Computed values

Compound  Space group  Theory  Imaginary dielectric function ε_2 (interband only) at 0.5 eV  Imaginary dielectric function ε_2 (interband only) at 0.75 eV  Imaginary dielectric function ε_2 (interband only) at 1 eV  Imaginary dielectric function ε_2 (interband only) at 1.25 eV  Imaginary dielectric function ε_2 (interband only) at 1.5 eV  Imaginary dielectric function ε_2 (interband only) at 2 eV
Y3CaSr3Se8  No. 166  r2SCAN+rVV10  0.19  0.04  0.22  0.80  0.30  0.10